Fe4Pd5 (110) surface (I4/mmm, tetragonal), 11.3 Å film | GAM | E_vac − E_F: 4.30 eV
AgHfInPd (110) surface (F-43m, cubic), 11.6 Å film | DFT-PBEsol | E_vac − E_F: 4.41 eV
TaFePt2 (I4/mmm), (100) surface, 7.7 Å film | DFT-PBEsol | E_vac − E_F: 4.88 eV
CN3Nb3Ti (11-20) surface (R3m, rhombohedral), 6.2 Å film | DFT-PBEsol | E_vac − E_F: 3.65 eV
AlAu4 (010) surface (Cmmm, orthorhombic), 14.6 Å film | DFT-PBEsol | E_vac − E_F: 5.19 eV
Mo2NbSe6, neutral Se vacancy (next to 3 Mo) in a sheet, 27-atom cell | BEEF-vdW (remark: doubtful) | E_vac − E_F: 5.59 eV
AlNi3 (0001) surface (P63/mmc, hexagonal), 8.1 Å film | DFT (LDA) | E_vac − E_F: 5.23 eV
AlTi8 (001) surface (I4/mmm, tetragonal), 7.9 Å film | vdW-DF3-opt2 | E_vac − E_F: 4.16 eV